Computed values

PBEsol gives a freestanding sheet of SbScSeTe2 (remark: doubtful) an ionization potential of 5.01 eV.
RPBE predicts that a freestanding sheet of HfSTe (remark: doubtful) has an ionization potential of 4.67 eV.